[r2SCAN+rVV10] CaEuS2 (space group R-3m): density = 4.44 g/cm³, energy above competing phases = 17 meV/atom, cohesive energy = 5.16 eV/atom, states at Fermi level = 0.26 per eV per atom
[r2SCAN+rVV10] RbAg3Se2 (space group C2/m): magnetic moment = 0.0 μB per atom
[DFT (r2SCAN)] KIr2B (space group P4/mmm): density = 8.04 g/cm³, cohesive energy = 4.96 eV/atom, states at Fermi level = 0.56 per eV per atom
[DFT-PBE] GdInBi (space group P4/nmm): formation energy = -0.5 eV per atom